[DFT (PBEsol)] w-Al0.75Sc0.25N:La with La at 16.7% of cation sites, (0001) film, -3% biaxial strain, one Al28Sc12La8N48 SQS, lowest-barrier unconstrained switching path found, 48 f.u. (remark: not checked against measurements; the path passes a structure below both polar states; the saddle is unconfirmed): ΔEsw (switching barrier) = 18.0 meV per formula unit
[DFT (PBEsol)] w-AlN:Y with Y at 16.7% of cation sites, biaxially strained (0%) (0001) film, single Al40Y8N48 SQS, coherent polarization reversal through the layered hexagonal phase (remark: not checked against measurements): ΔEsw (switching barrier) = 355.3 meV per formula unit, energy offset of the reversed-polarization state from the starting state, without dopant migration = 4.5 meV per formula unit